First-principles data

According to optB88-vdW, Al6Cu2Mo3Nb (P3m1) (remark: doubtful: it includes the strain energy of another functional's geometry) has a formation energy referenced to the P63/mmc phases of Nb2CuAl3 and Mo2CuAl3 of -7.597 meV per atom.